Calculated properties

Calculations on ordered TiAsTe$_{0.25}$Se$_{0.75}$ (C2) with DFT-LDA (remark: doubtful: it includes the strain energy of another functional's geometry) yield an enthalpy of mixing ΔH$_{mix}$ from the Immm end members TiAsTe and TiAsSe of 12.85 meV/atom.